| Formula | Symmetry | System | Functional | Remark | EA [eV] | experimental value |
|---|---|---|---|---|---|---|
| monoclinic ordered In0.5Al0.5P0.25Sb0.75 (010) surface | Cm, no. 8 | 8.7 Å film | HSE | - | 3.80 | - |
| orthorhombic CdPb3SeTe3 (010) surface | Amm2, no. 38 | 13.2 Å film | HSE | doubtful: the cell's symmetry or starting geometry may have kept it from a lower structure | 4.33 | - |
| tetragonal ordered PbS0.8Se0.2 (110) surface | I4/m, no. 87 | 13.3 Å film | AM05 | - | 3.29 | - |
| CaO | P63/mmc | (0001) surface, 9.5 Å film | DFT-LDA | - | 1.69 | CaO (Fm-3m): electron affinity 1 eV |
| rhombohedral neodymium oxyfluoride (0001) surface | - | 13.0 Å film | HISS | - | 1.20 | - |
| monoclinic Sn3O4 (tritin tetroxide) | P21/c, no. 14 | atomically thin sheet, 2 layers | r2SCAN+D3(BJ) | - | 2.98 | - |
| SnTe2 | Pa-3 | (110) surface, 10.6 Å film | HSE | doubtful: this k-mesh is coarse for a metal | 3.51 | - |
| cubic FeYF6 (110) surface | Fm-3m, no. 225 | 8.7 Å film | HISS | - | 6.60 | - |
| monoclinic AuPS2 | Pm, no. 6 | atomically thin sheet, 1 layer | DFT-LDA | doubtful | 4.09 | - |
| Zn5S3Se2 | Imm2 | (100) surface, 7.7 Å film | N12 | - | 3.32 | - |
| ScAgSe2 | P-3m1 | (10-10) surface, 13.4 Å film | GGA-PBEsol | - | 4.68 | - |
| cubic RhAsS (110) surface | P213, no. 198 | 4.1 Å film | r²SCAN | - | 5.01 | - |
| monoclinic BiSb3SeTe5 | Cm, no. 8 | atomically thin sheet, 2 layers | HSE06@PBE | doubtful | 4.10 | - |
| InGa3Al2As6 | C2 | (100) surface, 6.1 Å film | HSE | - | 4.67 | - |
| Be2ZnTe3 | Cc | (010) surface, 6.1 Å film | HISS+SOC | - | 3.63 | - |
| MgCd2O3 | Cc | (010) surface, 10.4 Å film | r²SCAN | - | 4.36 | - |